Task: estimate the PBEsol result for LuInSn2 (P4/nmm).
Answer: D(E) averaged from about 0.2 eV below to about 0.2 eV above EF 0.417 states/eV per atom

Task: estimate the PET-OMat-S (machine-learned potential) result for Ni2FeGaN (P4/mmm) (remark: without LO-TO splitting).
Answer: top zone-centre optical mode 601 cm⁻¹